First-principles data

OH-terminated amorphous SiO₂ (4.1 OH nm⁻²), band of the symmetric C-H stretch of CH2 bonded to C and N (2 modes per cell) at the reacting site after the step O-H* + Hf(NEtMe)4 → O-Hf(NEtMe)3* + HNEtMe, A_cell = 1.5 nm² by r²SCAN+rVV10 (remark: one small patch, and a learned potential made the glass; the product may have lower forms) => mean length of the stretching bonds 1.103 Å, Cartesian force constant between the bond's two atoms (along the bond) 27.0 eV/Å²
OH/H-terminated Si(100)-(2×1) (one of each per dimer, all OH on the same side of the dimer row), band of the N-C stretch of CH2 bonded to C and N (mixed with the N-C stretch of CH3 bonded to N; skeletal bend at Hf bonded to three N and O; one mode per cell) at the reacting site after the step O-H* + Hf(NEtMe)4 → O-Hf(NEtMe)3* + HNEtMe, A_cell = 1.2 nm² by rev-vdW-DF2 (remark: the product may have lower forms) => mean length of the stretching bonds 1.476 Å